Calculated properties

Mg5Sn4Bi (P4/mmm), 119Sn Mössbauer effect; r²SCAN; mean isomer shift against CaSnO3 or SnO2: 2.48 mm/s
Y3Pt2Sn4 (C2/m), 119Sn Mössbauer effect; r²SCAN; mean isomer shift against CaSnO3 or SnO2: 1.79 mm/s
TmMn6Ga2Sn4 (P6/mmm), 119Sn Mössbauer spectrum; r²SCAN; mean isomer shift against CaSnO3 or SnO2: 1.98 mm/s
Sr2Rh3IrSn4 (P-4m2), 119Sn Mössbauer effect; r²SCAN; mean isomer shift against CaSnO3 or SnO2: 1.70 mm/s
ZnSnF4 (P1), 119Sn Mössbauer effect; r²SCAN; mean isomer shift against CaSnO3 or SnO2: 3.55 mm/s
Sr2MgAu4Sn3 (P-4m2), 119Sn Mössbauer effect; r²SCAN; mean isomer shift against CaSnO3 or SnO2: 1.84 mm/s
Y2Al3Sn4 (Cmce), 119Sn Mössbauer effect; r²SCAN; mean isomer shift against CaSnO3 or SnO2: 2.03 mm/s
La2Cu3GaSn4 (P-4m2), 119Sn Mössbauer effect; r²SCAN; mean isomer shift against CaSnO3 or SnO2: 1.84 mm/s